r2SCAN meta-GGA run on monoclinic Sc₂GaAlTe₆ (Cm, No. 8) finished: V/N = 31.3 Å³ per atom
r2SCAN meta-GGA run on Pb4LaTe5 (I4/mmm) finished: E_f = -0.75 eV per atom
r2SCAN meta-GGA run on tetragonal CaCu₂O₄ (I4₁/a, No. 88) finished: depth of the hole polaron level = 0.26 eV, E_ST (hole) = 0.03 eV
r2SCAN meta-GGA run on monoclinic Ag₃CrF₆ (P2₁/c, No. 14), (001) facet finished: adsorption energy of intact H₂ (r²SCAN) = -0.22 eV
r2SCAN meta-GGA run on La2SiO (R-3m) finished: V/N = 23.1 Å³ per atom
r2SCAN meta-GGA run on tetragonal CoAl₅ (I4/mcm, No. 140) finished: minimum swap energy ΔE_swap over pairs of unlike atoms = 2.25 eV
RPBE run on orthorhombic YCoAl (Pnma, No. 62), (101) facet finished: non-dissociative N₂ adsorption energy with the RPBE functional = -1.08 eV
r2SCAN meta-GGA run on tetragonal Rh₃Cu (I4/mmm, No. 139), (110) facet finished: work function φ = 4.70 eV